Formula & Space group & Case & Functional & Remark & Result \\
\hline
TaW2MoS8 & P3m1 & neutral W-site vacancy (site 2 of 2), 36 atoms/cell & PBE+D3(BJ) & - & density of states within about 0.4 eV of the Fermi level 0.223 states/eV per atom \\
Ta2WMoS8 & Cm & - & PBE+D3(BJ) & - & density of states within about 0.4 eV of the Fermi level 0.404 states/eV per atom; energy of mixing from W3MoS8 and Ta3MoS8 in the Cm structure 3.637 meV/atom \\
Ti4NiAl11 & P4mm & - & PBEsol & - & density of states within about 0.4 eV of the Fermi level 0.523 states/eV per atom; spin polarisation near the Fermi level -2.04 %; largest spin moment on one atom 0.313 μB \\
ordered W0.5Mo0.5C & Pmm2 & substitutional Nb on the Mo site, Nb doping level: 12.5% & PBE & - & density of states within about 0.4 eV of the Fermi level 0.228 states/eV per atom \\
ZrMo3Te8 & Pm & substitutional In on the Mo site (site 2 of 3), 1-in-6 replacement & optB88-vdW & - & density of states within about 0.4 eV of the Fermi level 0.632 states/eV per atom \\
ordered Ta0.75Nb0.25S2 & Cm & - & LDA & doubtful & density of states within about 0.4 eV of the Fermi level 0.637 states/eV per atom \\
cubic Laves phase CaPt2 & - & substitutional Cu on the Pt site, 1-in-16 replacement & PBE & - & density of states within about 0.4 eV of the Fermi level 0.594 states/eV per atom \\
ordered TiSi0.5Ge0.5 & Pmma & substitutional Sb on the Si site, Sb doping level: 25% & TPSS & - & density of states within about 0.4 eV of the Fermi level 0.719 states/eV per atom \\